Compound & Case & Functional & Remark & Result \\
\hline
amorphous indium gallium zinc oxide with an atomic ratio of In:Ga:Zn = 5:1:6 & O atom (bonded to 1 Ga and 3 Zn; 3.34 Å from the defect) at an O vacancy with one H 2.7 Å away (charge -1; as H on metal; the missing O was bonded to 1 In, 1 Ga and 1 Zn; the metals nearest to the vacant site are Ga at 1.6 Å, Zn at 1.7 Å, In at 2.3 Å, Zn at 3.2 Å and Zn at 3.7 Å) & LAK on r2SCAN geometries & such values missed their lab check; a learned potential made the glass; it may ionize in a larger cell; metals trap two of the electrons, and in HSE06 such forms are almost never as stable as charge +1 & ¹⁷O quadrupolar coupling constant C_Q -2.72 MHz \\
amorphous indium gallium zinc oxide with an atomic ratio of In:Ga:Zn = 1:4:1 & In atom (bonded to 6 O; 3.93 Å from the defect) at an O vacancy (charge 0; the missing O was bonded to 2 Ga; nearest metals Ga at 1.7 Å, Ga at 1.7 Å, Zn at 2.7 Å, Ga at 2.9 Å and Zn at 3.1 Å) & HSE06 on r2SCAN geometries & such values missed their lab check, which had only other elements; a learned potential made the glass & ¹¹⁵In NMR quadrupolar coupling parameter C_Q 110 MHz \\